Computed values

r2SCANh gives π-erbium orthoborate a volumetric mass density of 7.14 g/cm3 and a decomposition energy ΔE_d (compound minus competing phases) of -64 meV atom⁻¹.

r2SCAN+U gives CaVO2 (space group C2/m, #12) a shear modulus of elasticity of 93 GPa and an E-modulus of 230 GPa.

r2SCAN meta-GGA gives Mg5NbRh6 (space group Cmmm, #65) a net magnetization of 0.0 μB per atom.

r2SCAN+rVV10 gives corundum-type Mg4Nb2O9 a phonon thermal conductivity κ_ph in the direction where it is highest, from the Boltzmann equation with r2SCAN at 300 K of 8.47 W m-1 K-1.

r2SCAN+rVV10 gives a (110)-oriented surface of Sc2AgTl (space group Fm-3m, #225) a surface energy γ of 1.3 J m⁻².

r2SCAN meta-GGA gives Mg2CdSeS2 (space group Cmc21, #36) a V/N of 25 Å^3/atom.

r2SCAN+rVV10 gives Ca5In2Sb6 (space group Pbam) a bulk elastic modulus of 41 GPa. Experiment gives it a bulk modulus of 38.2 GPa (speed of sound).

r2SCAN meta-GGA predicts that a (01-11)-oriented surface of boron trioxide-I has a VBM depth below vacuum of 8.5 eV.